Simulation summary

According to rev-vdW-DF2, an antiparallel bilayer of H-WTe2 in AbA BaB stacking (site letters run upward through the stack, cations lowercase and anions uppercase) (remark: not checked against measurements) has an interlayer shear mode frequency in the rigid-layer approximation of 16.4 1/cm and a rigid-layer breathing mode frequency of 23.9 1/cm.